clean GaN(10-10) slab, F atom (in F3S; bonded to S; F-S 1.56 Å; one of 2 alike) of reacted SF6 (split into F3S (on N), F (on N) and 2 × F (on Ga)), coverage 1.01 per nm² by r²SCAN ΔSCF on r²SCAN+rVV10 geometries (remark: not checked against measurements; other products may be lower) => F 1s binding-energy shift excluding final-state relaxation, relative to F bound to S in gaseous SF$_6$ -0.27 eV